DFT results

TiPTe (space group #71) was studied in MS0, where its volume equals 18.5 Å³/atom. Within MACE-MPA-0 (machine-learned potential), Ga3AuCa2 (space group #8) (-2.4% uniaxial strain along [001]) is found to have a volume of 21.6 Å³/atom.